Calculated properties

At the MACE-MPA-0 (machine-learned potential) level, the neutral Ga vacancy (site 4 of 5) in Al1 As8 Ga7 [No. 8] (32-atom supercell, referenced to the pure elements) shows a ΔEf of 2.5 eV. At the GGA-PBE level, the (11-20) face of Ag1 Se1 Sn1 Te1 [No. 160] (8.4 Å thick) shows an average nearest-neighbor distance ⟨dNN⟩ of 2.688 Å, a separation of the film's two opposite outermost atomic planes of 7.005 Å and a closest atom–atom distance of 2.585 Å.